First-principles data

formula, symmetry, functional, result
Cs1 I3 Sr1, Pnma, DFT-HSE06, calculated bandgap energy 5.09 eV
Ba2 Ni1 O5 Pd1, P1, r2SCAN+U, ΔHf -1.85 eV per atom
Ag11 Al1 F39 Fe3 Mg11 O3, R3, DFT-r2SCAN, total magnetic moment per atom 0.00 μ_B/atom
Ag1 Co2 Zr1, P4/nmm, DFT-r2SCAN, cell volume per atom 15.2 Å³ per atom